Computed values

* pyrite-type SnO2: DFT (PBEsol) (remark: doubtful) extinction coefficient at 589 nm 0.237
* Ag (Im-3m, No. 229): SCAN (remark: doubtful) extinction coefficient at 589 nm 2.901
* Ca4SnTe5 (I4/mmm): DFT (PBEsol) (remark: doubtful: two programs disagree under PBEsol) extinction coefficient at 589 nm 0.567
* FeRuAl6 (Pmn21): DFT (r2SCAN) (remark: doubtful: two programs disagree under PBEsol) extinction coefficient at 589 nm 1.614, refractive index at 193 nm 1.320
* ordered In0.2Al0.6Ga0.2Sb (Cm, No. 8): r²SCANh (remark: doubtful) extinction coefficient at 589 nm 0.242
* AuPtB2 (F222, No. 22): LAK (remark: doubtful) extinction coefficient at 589 nm 1.969
* RhPS (P213, No. 198): hybrid DFT (HSE06) (remark: doubtful: two programs disagree under PBEsol) extinction coefficient at 589 nm 0.000
* Ir5Au (P2/m): DFT (r2SCAN) (remark: doubtful: two programs disagree under PBEsol) extinction coefficient at 589 nm 5.659, extinction coefficient at 193 nm 1.851